r²SCAN predicts that hexagonal CaHOBr in P63mc has a θD from elastic constants of 325.4 K.

HSE06 gives orthorhombic ordered Mg0.5Cd0.5Se in Amm2 a θD from elastic constants of 176.5 K.

EAM (force field) predicts that D022 Ni3Al has a θD from elastic constants of 484.6 K. As measured, Ni3Al (Pm-3m) has a Debye temperature of 360 K (X-ray diffraction).

GGA-PBEsol predicts that monoclinic PbMgSeTe in P2/m has a θD from elastic constants of 220.0 K.

HISS predicts that orthorhombic NbGa in Pnma has a θD from elastic constants of 464.6 K.

r²SCAN gives InAlSe2 in Cm a θD from elastic constants of 190.6 K.

r²SCAN gives Ti2CoIrGe2 in Pmc21 a θD from elastic constants of 411.5 K.

r²SCAN gives orthorhombic B4PAsSb2 in Amm2 (at p = 1 GPa) a θD from elastic constants of 610.8 K.

r²SCAN predicts that rhombohedral Li6MoO6 in R-3 has a θD from elastic constants of 601.3 K.

PET-OMat-S (machine-learned potential) gives NpN in P63/mmc a θD from elastic constants of 218.7 K.

HSE06 gives tetragonal ZnAt2 in I-42d a θD from elastic constants of 81.24 K.

r²SCAN gives KPH in P1 a θD from elastic constants of 205.2 K.

HSE06 gives InAsS4 in I-4 a θD from elastic constants of 196.0 K.

GGA-PBEsol gives rhombohedral MgPb3S3Se in R3m a θD from elastic constants of 239.6 K.

HSE06 predicts that monoclinic InLaAu2Zn2 in C2/m has a θD from elastic constants of 202.7 K.

optB88-vdW gives hexagonal IrPb in P63/mmc a θD from elastic constants of 196.2 K.

WC predicts that CrCd3 in Pm-3m (remark: not the ground state) has a θD from elastic constants of 218.1 K.

LDA gives PuTe in Pm-3m a θD from elastic constants of 206.4 K.

r²SCAN predicts that MgGe2 in R-3m has a θD from elastic constants of 322.6 K.

r²SCAN gives AuScO2 in R-3m a θD from elastic constants of 324.4 K.

GGA-PBEsol predicts that triclinic KSeO4 in P-1 has a θD from elastic constants of 221.6 K.

GGA-PBEsol predicts that orthorhombic TiIr2 in Cmmm has a θD from elastic constants of 406.5 K.

GGA-PBEsol gives orthorhombic TaMoCo3Ni3 in Amm2 a θD from elastic constants of 482.1 K.

GGA-PBEsol predicts that Ti5Ga in Cmmm has a θD from elastic constants of 394.9 K.

r²SCAN predicts that orthorhombic Co2C in Pbcn (constrained to the Co2N lattice) has a θD from elastic constants of 557.3 K.

r²SCAN gives Sr2SnTe3 in P-3m1 a θD from elastic constants of 209.8 K.

GAM gives Zn4STe3 in P3m1 a θD from elastic constants of 222.2 K.

GGA-PBEsol predicts that orthorhombic Zr2NbRh2 in Immm has a θD from elastic constants of 272.8 K.

HSE06 predicts that rhombohedral ScSiO in R-3m has a θD from elastic constants of 632.8 K.

MACE-MPA-0 (machine-learned potential) predicts that monoclinic Al4N3P in Cm has a θD from elastic constants of 698.5 K.

r²SCAN gives orthorhombic Ti5In3 in Cmmm a θD from elastic constants of 345.4 K.

HSE06 predicts that rhombohedral BaAgAl2 in R-3m has a θD from elastic constants of 257.0 K.